{"compound": "•N≡Si2Ga dangling bond with the N replaced by O, near the interface of Si3N4 on polar-face Al0.25Ga0.75N", "system": "1.4 Å on the a-Si3N4 side of interface 1, Al0.25Ga0.75N(0001) metal face", "method": "r2SCAN meta-GGA", "remark": "one site in one model; one charge is only metastable; its depth differs with its charge; the same calculation in HSE06 missed its lab check", "thermodynamic charge transition level ε(-1/-2) referenced to the Al0.25Ga0.75N valence band maximum [eV]": 2.95}
{"compound": "Al vacancy near the interface of SiO2 on the polar faces of Al0.25Ga0.75N", "system": "3.9 Å into the Al0.25Ga0.75N from interface 2 (N-face (000-1) Al0.25Ga0.75N against SiO2), site bonded to 4 N", "method": "TASK", "remark": "one site in one model; not converged with the cell's size; an unsure charge correction; the same calculation in HSE06 missed its lab check", "thermodynamic charge transition level ε(-2/-3) referenced to the Al0.25Ga0.75N valence band maximum [eV]": 1.60}
{"compound": "nitrogen dangling bond (backed by two gallium atoms and one aluminum atom) with added fluorine near the interface of Al0.25Ga0.75N(0001) with Al2O3", "system": "d = 1.3 Å into Al0.25Ga0.75N, interface 2: N-polar Al0.25Ga0.75N(000-1)/Al2O3", "method": "HISS", "remark": "one site in one model; a lower structure may be missing; the passivant doesn't stay bonded at the defect; the defect moves or rebonds away from this site; the same calculation in HSE06 missed its lab check", "thermodynamic charge transition level ε(0/-1) referenced to the Al0.25Ga0.75N valence band maximum [eV]": 1.57, "thermodynamic charge transition level ε(-1/-2) referenced to the Al0.25Ga0.75N valence band maximum [eV]": 2.49}